Calculated properties

With r²SCAN+rVV10, we obtain for BP [P-6m2] a D(E) averaged from about 0.2 eV below to about 0.2 eV above E$_F$ of 0.296 states/eV per atom and a mean Fermi velocity ⟨v$_F$⟩ of 14.98 10⁵ m/s.
Calculations on B2 ZnAu [Pm-3m] with PBE yield a D(E) averaged from about 0.2 eV below to about 0.2 eV above E$_F$ of 0.238 states/eV per atom.
With PBEsol, we obtain for CrMnO4 [Cmmm] (-2.25% uniaxial strain along [100]) a D(E) averaged from about 0.2 eV below to about 0.2 eV above E$_F$ of 0.338 states/eV per atom, an electron spin polarization in an energy window around E$_F$ of -63.37 %, a maximum local spin moment of 2.115 Bohr magnetons, an energy difference ΔE with respect to the unstrained lattice of 7.124 meV/atom and a σ$_{uniaxial}$ (tensile > 0) of -11.16 GPa.
With WC, we obtain for a sheet of TiSSe a D(E) averaged from about 0.2 eV below to about 0.2 eV above E$_F$ of 0.238 states/eV per atom.